## TiO2, (001)-oriented film, ≈9 Å thick, O → S substitution at the outermost O sites
LDA results
CBM depth below vacuum: 5.33 eV

## hexagonal CdS, point defect Sb_S, on 1 of 18 sublattice sites
WC results
largest local spin magnetic moment μ_spin: 0.410 μB

## CaF2-type CoSi2, (111)-oriented surface, film thickness 18.6 Å
PBE results
average nearest-neighbor distance: 2.316 Å
slab thickness d between the centres of the outermost atoms: 16.88 Å
shortest interatomic distance: 2.294 Å

## Al (Fm-3m), (001) surface, 22.1 Å film
r2SCAN results
specific surface energy: 1.14 J m-2
experimental value: Al (fcc, Fm-3m): mean surface energy = 1.14 J/m²

## TiSiN2O (Cc, monoclinic), (010)-oriented surface, film thickness 5.8 Å
HSE06 results
computed band gap: 3.14 eV

## Cd5S4Se (R3m, rhombohedral)
r2SCAN results
computed band gap: 1.22 eV

## MgCd2C3N6 (C2/m, monoclinic), (010)-oriented surface, film thickness 15.5 Å
r2SCAN results
computed minimum direct band gap: 2.736 eV

## SnGe (F-43m), Sb substituting for Sn, 1 in 16
optB88-vdW results
remark: doubtful: it includes the strain energy of another functional's geometry
substitution energy: 0.54 eV

## PbFI, sheet, under +1.5% of biaxial strain in its plane
LDA results
CBM depth below vacuum: 4.64 eV

## CuAu-I AlInAs2
PBE0 results
computed largest energy gap near the Fermi level: 2.397 eV
computed HOMO-LUMO gap: 2.397 eV

## Y2GaAlN4 (Cm, monoclinic), (010)-oriented surface, film thickness 5.2 Å
HSE06@PBE results
computed minimum direct band gap: 2.254 eV

## Ta2AsP (P-6m2, hexagonal)
PET-MAD-S 1.6 (machine-learned potential) results
cell volume per atom: 16.5 Å³/atom

## AlAs, (110)-oriented film, slab thickness of about 12 Å
HSE06@PBE results
CBM depth below vacuum: 4.05 eV

## YGa2 (P6/mmm, hexagonal), (11-20)-oriented surface, film thickness 8.5 Å
PBEsol results
computed band gap: 0.00 eV
experimental value: bulk YGa2 (C32, P6/mmm): band gap = 0 eV (a metal, no gap)

## MnP-type PtSi, (010)-oriented surface, film thickness 3.6 Å
PBE results
specific surface energy: 1.09 J m-2

## Ge2SiN4 (P21/m), neutral Ge-on-Si antisite, 28-atom cell
HSE06 results
computed largest energy gap near the Fermi level: 4.305 eV
computed HOMO-LUMO gap: 4.305 eV